Calculated properties

Formula & Case & Theory & Remark & Activation barrier from the separately adsorbed reactants [eV] \\
\hline
the reaction Al(CH3)3* + MoOCl3* → Al(CH3)3Cl* + MoOCl2* on Mo(110) & - & r2SCAN+rVV10//rev-vdW-DF2 & the same calculation in rev-vdW-DF2 missed its lab check; only an estimate, as no saddle converged & 1.18 \\
reaction CCHCHO* + O* → CCHCO* + OH* on the Ru(0001) surface & - & rev-vdW-DF2 & this method missed its lab check & 1.65 \\
reaction Ir(cod)(Cp)* + O* → Ir(cyclo[CCHCHCHCH])(cod)* + OH* on Ir(211) & cod: 1,5-cyclooctadiene & RPBE//rev-vdW-DF2 & - & 1.07 \\
reaction CHC(O)CHC(C)O* + O* → CC(O)CHC(C)O* + OH* on the Rh(211) surface & - & r2SCAN+rVV10//rev-vdW-DF2 & the same calculation in rev-vdW-DF2 missed its lab check; the slab's lower magnetic state isn't used & 1.25 \\